First-principles data

According to rev-vdW-DF2, BI adsorbed on Mo(321) (remark: some starts fell apart, so it may be short-lived) has a smallest bond length between B of the adsorbate and Mo of the surface of 2.11 angstrom, a smallest bond length between I of the adsorbate and Mo of the surface of 2.87 angstrom and an internal B-I bond length of the adsorbate of 2.40 angstrom.